Calculated properties

monoclinic Ba3Mg2ZnCu6 intermetallic (space group C2/m) by HSEsol (remark: doubtful: it includes the strain energy of another functional's geometry) -> energy relative to the composition-weighted average of BaMgCu2 and BaZnCu2 in their R-3m forms 3.900 meV atom⁻¹